[r2SCAN] Hf3VC3N (I4_132) (remark: the magnetic order is undecided): magnetization M = 0.0 Bohr magnetons per atom